| formula | symmetry | system | method | calculated smallest direct gap [eV] | measured |
|---|---|---|---|---|---|
| delafossite AgGaO2 | R-3m, No. 166 | under uniaxial strain of +2% in the [11-20] direction, other dimensions fixed | GW (G0W0@HSE06) | 3.758 | unstrained AgGaO2 (β, Pna21): band gap = 2.1 eV |
| ZnGa2O4 | Imma, No. 74 | - | HSEsol | 3.248 | - |